Calculated properties

a-SiO2 (4.1 OH/nm²), reaction [C2H3O2]* + Mo(MeCp)(CO)2(NO) → [C2H3O2]Mo(MeCp)(CO)(NO)* + CO (Mo(MeCp)(CO)2(NO) = dicarbonyl(methylcyclopentadienyl)(nitrosyl)molybdenum) at a full inhibitor layer of acetic acid (bound by AcOH + OH* → C2H3O2* + H2O; 3.4 per nm²), less one molecule per cell,, 1.45 nm² cell, gas at 10 Pa; transition-state theory on HSE06-D3(BJ)//r2SCAN+rVV10 (remark: not checked against measurements; from a constrained structure, not a true saddle; one patch of a glass that a learned potential made; the separated products may be too high; the slab has a lower form; with estimated vibrations); common logarithm of the net per-site reaction rate in s⁻¹ at 150 °C, competition from other reactions ignored: -12.3; common logarithm of the net per-site reaction rate in s⁻¹ at 250 °C, competition from other reactions ignored: -10.2; common logarithm of the net per-site reaction rate in s⁻¹ at 350 °C, competition from other reactions ignored: -8.8
a-HfO2 (6.7 OH/nm²), reaction O-H* + Hf(NO3)4 → O-Hf(NO3)3* + HNO3 at a full inhibitor layer of (dimethylamino)trimethylsilane (bound by SiMe3(NMe2) + H* → SiC3H9* + C2H7N; 2.5 per nm²), 1.19 nm² cell, gas at 10 Pa; transition-state theory on optB88-vdW//r2SCAN+rVV10 (remark: not checked against measurements; from a constrained structure, not a true saddle; one patch of a glass that a learned potential made; with estimated vibrations); common logarithm of the net per-site reaction rate in s⁻¹ at 150 °C, competition from other reactions ignored: -7.0; common logarithm of the net per-site reaction rate in s⁻¹ at 250 °C, competition from other reactions ignored: -6.4; common logarithm of the net per-site reaction rate in s⁻¹ at 350 °C, competition from other reactions ignored: -6.0
clean Ru(0001) surface, reaction HfCp2Me2 → Hf(C5H5)Me2* + C5H5* (HfCp2Me2 = bis(cyclopentadienyl)dimethylhafnium) at a full inhibitor layer of acetic acid (bound by AcOH → C2H3O2* + ½ H2; 7.6 per nm²), less one molecule per cell,, 1.57 nm² cell, gas at 10 Pa; transition-state theory on rev-vdW-DF2//r2SCAN+rVV10 (remark: not checked against measurements; a surface atom is drawn up, over an unknown barrier; from a constrained structure, not a true saddle; its electronic state is in doubt; the final products' energy is unknown; with estimated vibrations); common logarithm of the net per-site reaction rate in s⁻¹ at 150 °C, competition from other reactions ignored: -73.5; common logarithm of the net per-site reaction rate in s⁻¹ at 250 °C, competition from other reactions ignored: -60.1; common logarithm of the net per-site reaction rate in s⁻¹ at 350 °C, competition from other reactions ignored: -51.0
pristine TiN(100), reaction Ru(acac)2(CO)2 → C12H13O6Ru* + H* (by C-H scission, with the H going to the surface's N; Ru(acac)2(CO)2 = bis(acetylacetonato)dicarbonylruthenium) at a full inhibitor layer of butanethiol (bound by BuSH → C4H9S* + ½ H2; 5.6 per nm²), 1.78 nm² cell, gas at 10 Pa; transition-state theory on rev-vdW-DF2//r2SCAN+rVV10 (remark: not checked against measurements; from a constrained structure, not a true saddle; the final products' energy is unknown; the inhibitors move aside, over an unknown barrier; the reference layer relaxed to a lower form; with estimated vibrations); common logarithm of the net per-site reaction rate in s⁻¹ at 150 °C, competition from other reactions ignored: -65.3; common logarithm of the net per-site reaction rate in s⁻¹ at 250 °C, competition from other reactions ignored: -53.8; common logarithm of the net per-site reaction rate in s⁻¹ at 350 °C, competition from other reactions ignored: -46.0
clean W(110) surface, reaction Mo(CO)6 → Mo(CO)5* + CO* at a full inhibitor layer of aniline (bound by aniline → C6H6N* + ½ H2; 2.7 per nm²), 1.48 nm² cell, gas at 10 Pa; transition-state theory on rev-vdW-DF2//r2SCAN+rVV10 (remark: not checked against measurements; from a constrained structure, not a true saddle; the top may be a constrained point on the way into the layer; with estimated vibrations); common logarithm of the net per-site reaction rate in s⁻¹ at 150 °C, competition from other reactions ignored: -3.5; common logarithm of the net per-site reaction rate in s⁻¹ at 250 °C, competition from other reactions ignored: -3.3; common logarithm of the net per-site reaction rate in s⁻¹ at 350 °C, competition from other reactions ignored: -3.2